Calculations on Cl at the asymmetric 60° grain boundary (-9 3 4)/(-5 -1 20) in C11b MoSi2 (lowest-energy configuration found, 3.32 solute atoms/nm²) with PBEsol (remark: not checked against measurements; the solute changed the boundary's structure; counted from an added atom in the bulk, though it's lower there on a host's site; may not be converged with the cell's size; a lower structure may exist) yield a segregation energy from an interstitial site in bulk MoSi2 (negative if bound) (mean per solute atom) of -7.12 eV.